Si2CGe in R3m, point defect B_Si (3-fold site), substitution level 1/14 by PBE -> density of states within about 0.4 eV of the Fermi energy 0.210 states/eV per atom
δ-MoN in P6_3mc by revTPSS -> density of states within about 0.4 eV of the Fermi energy 0.395 states/eV per atom